Calculated properties

1. CaPd₂Al₃ [#191]: PBE net magnetic moment μ 0.0 μ_B/atom
2. FeScF₆ [#225]: r2SCAN average volume per atom 15 Å³ per atom
3. Ba₃Ge₇S₁₇ [#1]: HSEsol formation energy per atom -0.8 eV per atom
4. La₄Cu₃ReO₁₂ [#59]: r2SCAN formation energy per atom -2.5 eV per atom
5. Ba2InI3F2 [I4/mmm]: r2SCAN net magnetic moment μ 0.0 μ_B/atom
6. Sr₅Co₂Fe₂O₁₁ [#139]: r²SCAN+U average volume per atom 13 Å³ per atom
7. NaLaCo2O6 [I222]: r2SCAN maximum local moment m_max 2.02 Bohr magnetons, saturation magnetic polarisation Js 0.58 T, magnitude of the spin polarisation P at the Fermi energy 27 %, E(lowest non-FM order) − E(FM) 7 meV per magnetic atom
8. Rb2LiAlF6 [P-3m1]: HSE06 calculated smallest direct band-gap energy Eg,dir 9.43 eV
9. SmMg₃N₃ [#160]: r2SCAN (remark: 4f levels left out) calculated band gap 2.0 eV
10. Ta₂WCAs [#63]: r2SCAN density ρ 14.58 g/cm^3, energy relative to competing phases 202 meV/atom, energy of cohesion 7.20 eV per atom, total density of states (TDOS) at EF 0.55 per eV per atom
11. La₄CdZnO₆S₂ [#119]: r2SCAN average volume per atom 18 Å³ per atom
12. BPO4 [C2221]: DD-r²SCANH DD-r2SCANH minimum direct gap minus fundamental gap 0.00 eV